Computed values

CaAgCuSi2 (I-4m2) | r²SCAN | unit cell dimension a 4.148 Å | c lattice constant 10.22 Å | theoretical density 5.054 g/cm3 | mean nearest-neighbour distance 2.557 Å | minimum distance from Ca to its nearest neighbors 3.153 Å | first-shell Ca bond distance (max.) 3.291 Å
Hg3SSe2 (#156), uniaxial strain ∥ [11-20]: -0.8% | r²SCAN | unit cell dimension a 4.317 Å | c lattice constant 21.20 Å | theoretical density 7.735 g/cm3 | mean nearest-neighbour distance 2.627 Å | minimum distance from Hg to its nearest neighbors 2.569 Å | first-shell Hg bond distance (max.) 2.693 Å
Al2CO (aluminum monoxycarbide) (#115), -1% (001) biaxial strain | r²SCAN | unit cell dimension a 3.240 Å | c lattice constant 4.191 Å | theoretical density 3.095 g/cm3 | mean nearest-neighbour distance 1.917 Å | minimum distance from O to its nearest neighbors 1.955 Å | first-shell O bond distance (max.) 1.955 Å [observed: unstrained Al2CO (wurtzite type, P63mc): density 3.09 g/cm³ (X-ray density, x-ray diffraction)]
Rh-In-Sn compound Rh2In2Sn (#164) | r²SCAN | unit cell dimension a 4.459 Å | c lattice constant 5.551 Å | theoretical density 9.628 g/cm3 | mean nearest-neighbour distance 2.718 Å
CdSTe2Zn2 (#119) | HSE | unit cell dimension a 4.270 Å | c lattice constant 18.18 Å | theoretical density 5.316 g/cm3 | mean nearest-neighbour distance 2.568 Å | minimum distance from Cd to its nearest neighbors 2.793 Å | first-shell Cd bond distance (max.) 2.793 Å
Ti-Pt-Ga compound TiPtGa (#194) | r²SCAN | unit cell dimension a 4.374 Å | c lattice constant 5.506 Å | theoretical density 11.38 g/cm3 | mean nearest-neighbour distance 2.601 Å
Al2NP (#156), +1.6% (11-20) biaxial strain | r²SCAN | unit cell dimension a 3.496 Å | c lattice constant 5.847 Å | theoretical density 2.689 g/cm3 | mean nearest-neighbour distance 2.033 Å | minimum distance from P to its nearest neighbors 2.256 Å | first-shell P bond distance (max.) 2.385 Å
SiO2 (silica) (#14), +1.5% (100) biaxial strain | r²SCAN (remark: doubtful: two programs disagree under PBEsol) | unit cell dimension a 8.648 Å